Computed values

At the DFT-PBEsol level, an isolated sheet of Cu₂ReBr₆ shows an ionization potential (IP) of 5.3 eV.
At the DFT-PBE level, ScBN2 in C2/m (+1.2% biaxial strain in the (001) plane) shows a cell volume per atom of 10 A^3/atom.
According to HSE06@PBE, Li₂SbNbS₆ in R3, No. 146 has a computed Eg of 0.7 eV.
According to PET-OMAD-S (machine-learned potential), InGaN₂ in P-6m2, No. 187 has a cell volume per atom of 13 A^3/atom.
At the DFT-PBEsol level, BaPb₂Sn₃O₉ in P4/mmm, No. 123 (+1% biaxial strain parallel to (001)) (remark: doubtful) shows a harmonic average of the effective mass of holes over crystal directions of 1.346 m_0.
According to DFT-PBEsol, alpha-titanium (+0.8% biaxial strain parallel to (0001)) has a DOS near EF (about ±0.2 eV) of 1.064 states/eV per atom, an E_strained − E_unstrained of 0.864 meV atom⁻¹ and an avg. in-plane stress (+ = tension) of 1.635 GPa.
According to MACE-MPA-0 (machine-learned potential), VGa₂ in P6₄22, No. 181 (remark: doubtful: the cell is unstable against strain in DFT) has a bulk modulus K of 123 GPa.
At the vdW-DF-cx level, TiIn in Pm-3m, No. 221 (lattice parameters set to HfIn values) shows a magnetic moment per atom of 0.4 Bohr magnetons per atom.